Simulation summary

MgZnO₂ (Pmc2₁) with 6.25% Ga substitution for Mg (1.3×10²¹ cm⁻³), ordered-alloy model without spin-orbit coupling, periodic arrangement of neutral dopant atoms, undoped bulk r2SCAN cell dimensions; LAK on r²SCAN geometries (remark: not checked against measurements); band velocity relative to the undoped band's (corrected for the array's band folding, at the Fermi surface) 0.99; spectral weight kept by the unfolded band (at the Fermi surface) 94 %; share of the band on Ga (at the Fermi surface) 4.7 %; share of the band on the replaced atom before doping (at the Fermi surface) 0.6 %
GaAs (F-43m) with Tl on 6.25% of the Ga sites (1.4×10²¹ cm⁻³), periodic array of neutral dopants, at the undoped r2SCAN lattice, no spin-orbit coupling; HSE06 on r²SCAN geometries (remark: not checked against measurements); band velocity relative to the undoped band's (corrected for the array's band folding, conduction band, at the level that one electron per dopant would reach) 1; spectral weight kept by the unfolded band (conduction band, at the level that one electron per dopant would reach) 96 %; share of the band on Tl (conduction band, at the level that one electron per dopant would reach) 7.1 %; share of the band on the replaced atom before doping (conduction band, at the level that one electron per dopant would reach) 3.9 %
InAs (space group F-43m) doped with 5.6×10²⁰ cm⁻³ Sc occupying 3.12% of the In sublattice, non-SOC calculation, ordered array of charge-neutral dopants, undoped r2SCAN+rVV10 cell parameters; LAK on r²SCAN geometries (remark: not checked against measurements); band velocity relative to the undoped band's (corrected for the array's band folding, conduction band, at the level that one electron per dopant would reach) 0.85; spectral weight kept by the unfolded band (conduction band, at the level that one electron per dopant would reach) 81 %; share of the band on Sc (conduction band, at the level that one electron per dopant would reach) 7.3 %; share of the band on the replaced atom before doping (conduction band, at the level that one electron per dopant would reach) 1.9 %
2H-MoS2 (P63/mmc) with C on 2.08% of the S sites (7.7×10²⁰ cm⁻³), bulk layered crystal, periodic array of neutral dopants, at the undoped r2SCAN+rVV10 lattice, no spin-orbit coupling; TASK on r²SCAN+rVV10 geometries (remark: not checked against measurements); band velocity relative to the undoped band's (corrected for the array's band folding, valence band, at the level that one hole per dopant would reach) 0.77; spectral weight kept by the unfolded band (valence band, at the level that one hole per dopant would reach) 81 %; share of the band on C (valence band, at the level that one hole per dopant would reach) 1.8 %; share of the band on the replaced atom before doping (valence band, at the level that one hole per dopant would reach) 0.7 %
MgZnO₂ (Pmc2₁) with 12.5% Hf substitution for Zn (2.6×10²¹ cm⁻³), ordered-alloy model without spin-orbit coupling, periodic arrangement of neutral dopant atoms, undoped bulk r2SCAN cell dimensions; TASK on r²SCAN geometries (remark: not checked against measurements; the host is distorted throughout the cell); band velocity relative to the undoped band's (corrected for the array's band folding, conduction band, at the level that one electron per dopant would reach) 0.70; spectral weight kept by the unfolded band (conduction band, at the level that one electron per dopant would reach) 64 %; share of the band on Hf (conduction band, at the level that one electron per dopant would reach) 3.8 %; share of the band on the replaced atom before doping (conduction band, at the level that one electron per dopant would reach) 4.3 %
cubic SrTiO3 (Pm-3m) with Cl on 4.17% of the O sites (2.1×10²¹ cm⁻³), periodic array of neutral dopants, at the undoped r2SCAN lattice, no spin-orbit coupling; TASK on r²SCAN geometries (remark: not checked against measurements; forms that distort the whole host were lower); band velocity relative to the undoped band's (corrected for the array's band folding, at the Fermi surface) 1.01; spectral weight kept by the unfolded band (at the Fermi surface) 91 %; share of the band on Cl (at the Fermi surface) 0.9 %; share of the band on the replaced atom before doping (at the Fermi surface) 0.1 %
Mg-doped InAlP₂ (P-4m2, 1.4×10²¹ cm⁻³, 12.5% of Al sites substituted), ordered-alloy model without spin-orbit coupling, periodic arrangement of neutral dopant atoms, undoped bulk r2SCAN cell dimensions; TASK on r²SCAN geometries (remark: not checked against measurements); band velocity relative to the undoped band's (corrected for the array's band folding, at the Fermi surface) 0.95; spectral weight kept by the unfolded band (at the Fermi surface) 81 %; share of the band on Mg (at the Fermi surface) 0.8 %; share of the band on the replaced atom before doping (at the Fermi surface) 0.7 %
Te-site-doped 2H-MoTe₂ (P63/mmc) with an atomic ratio C/(Te + C) of 2.08% (5.4×10²⁰ cm⁻³), layered crystal in bulk form, neutral dopant superlattice, r2SCAN+rVV10 cell parameters of the undoped host, SOC excluded; r²SCAN on r²SCAN+rVV10 geometries (remark: not checked against measurements); band velocity relative to the undoped band's (corrected for the array's band folding, valence band, at the level that one hole per dopant would reach) 0.29; spectral weight kept by the unfolded band (valence band, at the level that one hole per dopant would reach) 56 %; share of the band on C (valence band, at the level that one hole per dopant would reach) 1.1 %; share of the band on the replaced atom before doping (valence band, at the level that one hole per dopant would reach) 0.6 %